Simulation summary

We ran revTPSS on Ni7Ta in Fm-3m and found that its magnetic moment per atom is 0.24 Bohr magnetons per atom.
We ran PBEsol on Fe3N2 in I4/mmm and found that its magnetic moment per atom is 1.13 Bohr magnetons per atom.
We ran sX-LDA on monoclinic WNiO4 and found that its magnetic moment per atom is 0.33 Bohr magnetons per atom.
When AlIrCo in F-43m (up-up-down magnetic order) is calculated with r²SCAN, the magnetic moment per atom is 0.25 Bohr magnetons per atom.
When TaNbNiAl in F-43m (on the lattice of TaMoNiAl) is calculated with PBEsol, the magnetic moment per atom is 0.00 Bohr magnetons per atom.
When Fe7Co3PdNi3 in P4mm is calculated with rVV10, the magnetic moment per atom is 1.79 Bohr magnetons per atom.
When CrAsSe4 in C2/m (up-up-down magnetic order) is calculated with LDA, the magnetic moment per atom is 0.11 Bohr magnetons per atom.
We ran HISS on NiCo3Fe in Pmm2 (remark: not the ground state; doubtful: the cells may be in different spin or electronic states, so their differences needn't come from the stated change) and found that its magnetic moment per atom is 0.64 Bohr magnetons per atom.
We ran r²SCAN on CuAl2-type FeGe2 (uniaxially strained by -0.75% along [001]) and found that its magnetic moment per atom is 0.56 Bohr magnetons per atom.
We ran GAM on Fe4C2AsSe in P-6m2 (remark: doubtful: it relaxed to a cell whose proportions differ from the given one's by over 8%) and found that its magnetic moment per atom is 0.75 Bohr magnetons per atom.
When Fe2TeS6 in P42/mnm (at 15 GPa) is calculated with HSEsol, the magnetic moment per atom is 0.26 Bohr magnetons per atom.
When Co7Ge in Pmm2 is calculated with AM05, the magnetic moment per atom is 1.23 Bohr magnetons per atom.